Calculations on MnVO4 (space group Imma) with r2SCAN+U yield a highest zone-centre vibrational wavenumber excluding the longitudinal-optical (LO) shift of 885 cm^-1, a fraction of the total IR intensity in the strongest line of 21 %, an IR intensity of the strongest mode of 1660 km/mol per formula unit and a volume-normalized sum of all IR mode intensities of 124.73 km/mol per Å³. With DFT-r2SCAN, we obtain for BaSb3 (space group C2/m) a highest zone-centre vibrational wavenumber excluding the longitudinal-optical (LO) shift of 166 cm^-1, a lowest optical phonon frequency of 34 cm^-1 and a vibrational frequency of barium moving in phase with its own copies of 78.6 cm^-1.